Simulation summary

single C-for-Pt substitution 4.0 Å under the terminating Si plane of PtSi(011), b < a < c setting, C relaxes off-site
functional: r²SCAN+rVV10 on rescaled rev-vdW-DF2 geometries
remark: the same calculation in rev-vdW-DF2 missed its lab check on pure metals
ΔE_f(C_Pt) vs. CH4(g) − 2 H2(g) and solid Pt: 4.16 eV

Mo(111) with one Mo atom 0.7 Å below the surface replaced by Al
functional: r²SCAN+rVV10 on rescaled rev-vdW-DF2 geometries
remark: the same calculation in rev-vdW-DF2 missed its lab check on pure metals
E_sub (Al replacing Mo, solid Al and Mo as references): -0.81 eV
ΔE_seg (this site minus the equivalent site at 5.2 Å depth): -0.70 eV